Computed values

(11-20)-oriented Ag4BaMg2Zn surface (space group R-3m), 6.9 Å thick film by HSE06 hybrid DFT → workfunction 3.2 eV
(110)-oriented CrNb surface (space group Pm-3m), 6.5 Å thick film by r²SCAN+rVV10 → workfunction 4.6 eV
Ti3Sb (space group Pm-3m), (111) surface, 11.8 Å film by DFT (PBEsol) → workfunction 4.2 eV
(10-10)-oriented Al3Ca2Pd surface (space group P63/mmc), 4.8 Å thick film by r²SCAN+SOC → workfunction 3.1 eV
(100)-oriented AlAu2Sr2 surface (space group Fdd2), 5.4 Å thick film by DFT (PBEsol) → workfunction 2.9 eV
(100)-oriented Al2Au7Cu surface (space group I4/mmm), 8.3 Å thick film by r2SCAN meta-GGA → workfunction 4.8 eV
IrZnIn2 (space group P63/mmc), (0001) surface, 8.6 Å film by BEEF-vdW → workfunction 4.0 eV
(11-20)-oriented CoCu surface (space group R-3m), 7.4 Å thick film by r2SCAN meta-GGA → workfunction 4.4 eV